Simulation summary

- In₂O₃(111) (bixbyite, clean surface), Cl atom (bonded to 2 In of the surface) of reacted HCl (split into Cl (on In) and H (on O)), surface coverage 0.56 nm⁻²: r2SCAN+rVV10 (remark: other products may be lower) shortest adsorbate–surface Cl–In distance 2.65 Å, longest Cl–In(surf) bond length 2.80 Å, height h above the top non-H atom of the adsorbate-free slab 0.8 Å
- the reaction SiH2I2* → SiH2I* + I* on Si-terminated CoSi2(111) precovered with 9.0 Cl per nm², 1.12 nm² cell: RPBE//rev-vdW-DF2 (remark: not checked against measurements; the surface itself rearranges; the layer rearranges into a higher form than its reference, and a lower one may exist; may include a further rebuilding of the surface) reaction energy with each species adsorbed separately 3.36 eV